Q: What does HSE06@PBE give for a 2D sheet of orthorhombic GeSe$_{2}$Sn (space group Pmc2$_{1}$, no. 26) (3 layers) (remark: doubtful)?
A: The EA is 4.14 eV.

Task: estimate the LDA result for a sheet of SnGeSb4Te8 (space group C2/m) (1 layer).
Answer: EA 4.22 eV

Q: What does HSEsol give for a 2D sheet of orthorhombic tin oxide SnO (space group Pmn2$_{1}$, no. 31) (2 layers)?
A: The EA is 2.96 eV.
In the lab, SnO (P4/nmm) shows an electron affinity of 3.8 eV (printed film about 4 nm thick, UPS).

Q: What does PBE+D3(BJ) give for a 2D sheet of rhombohedral AsClLuTl (space group R3m, no. 160) (2 layers) (remark: doubtful)?
A: The EA is 3.98 eV.

Q: What does PBE give for a (010) slab of monoclinic zirconium sulfide ZrS$_{2}$ (space group P2$_{1}$/c, no. 14) (9.5 Å film)?
A: The EA is 3.33 eV.

Q: What does HSE06 give for a 2D sheet of rhombohedral Sb$_{2}$SeTe$_{2}$ (space group R3m, no. 160) (2 layers) (remark: doubtful)?
A: The EA is 4.08 eV.

Task: estimate the HSE06@PBE result for a 2D sheet of monoclinic ClF$_{4}$Ge$_{4}$N (space group Cm, no. 8) (1 layer) (remark: doubtful).
Answer: EA 1.88 eV

Task: estimate the optB86b-vdW result for a sheet of InGaSe2 (space group P3m1) (4 layers) (remark: doubtful).
Answer: EA 5.19 eV